{"formula": "tetragonal ZnLu2Mg", "sg": "P4/mmm", "xc": "DFT-LDA", "density of electronic states g(E) within roughly 0.2 eV on either side of the Fermi level [states/eV per atom]": 0.967, "avg. Fermi velocity vF [10⁵ m/s]": 2.549}
{"formula": "Na2Ga2SeTe3", "sg": "C2", "xc": "DFT-LDA", "mh* (harmonic average over directions) [mₑ]": 0.358}
{"formula": "cubic ZnPd4La", "sg": "F-43m", "xc": "DFT (PBEsol)", "intraband plasma frequency ωp (isotropic average) [eV]": 3.986, "bulk resistivity × MFP, directional mean [10⁻¹⁶ Ω m²]": 15.73, "Poisson's ratio (Voigt–Reuss–Hill average)": 0.401, "longitudinal wave velocity of the polycrystalline aggregate [km/s]": 4.195, "transverse elastic wave velocity in the polycrystal [km/s]": 1.709, "elastic Debye temperature θD [K]": 221.3}
{"formula": "rhombohedral CuF3", "sg": "R-3c", "case": "biaxial ε∥ = -2.4%, (10-10) plane", "xc": "PET-OMAD-S+D3(BJ) (machine-learned potential)", "remark": "without LO-TO splitting", "highest optical phonon frequency at Γ [cm^-1]": 588}
{"formula": "rhombohedral KCsBr2", "sg": "R-3m", "case": "under 2 GPa", "xc": "HSE12", "cell volume per atom [Å3/atom]": 38}
{"formula": "tetragonal SnIrCa", "sg": "P4/nmm", "case": "under 1.5 GPa", "xc": "r2SCAN meta-GGA", "a-axis lattice constant [Å]": 4.400, "length of lattice vector c [Å]": 7.025, "density ρ [g/cm^3]": 8.571, "average nearest-neighbor distance [Å]": 2.813, "shortest bond length from Sn to its first coordination sphere [Å]": 2.678, "maximum distance from Sn to its first-shell neighbors [Å]": 2.678}
{"formula": "Mg2Pb3S3Se2", "sg": "R-3m", "case": "-1% biaxial strain in the (10-10) plane", "xc": "HSE06 hybrid DFT", "cell volume per atom [Å3/atom]": 24}
{"formula": "HfO2", "sg": "Pca21", "case": "+2% biaxial strain in the (100) plane", "xc": "DD-RSH-CAM", "calculated direct band gap [eV]": 7.247, "measured": "unstrained HfO2 (phase not stated): smallest direct gap = 5.9 eV"}
{"formula": "triclinic Al2MgSeS2Te", "sg": "P1", "xc": "SevenNet-0 (machine-learned potential)", "B0 [GPa]": 35}
{"formula": "HfPdCu4", "sg": "F-43m", "xc": "SCAN", "density of electronic states g(E) within roughly 0.2 eV on either side of the Fermi level [states/eV per atom]": 0.456}
{"formula": "monoclinic In2TlCsI4", "sg": "P2/m", "case": "ε_[010] = -0.5%, uniaxial", "xc": "SCAN0", "calculated direct band gap [eV]": 3.583}
{"formula": "hexagonal InMn", "sg": "P6/mmm", "case": "ε_[11-20] = +1%, uniaxial", "xc": "DFT (PBEsol)", "net magnetic moment μ [μ_B/atom]": 1.4}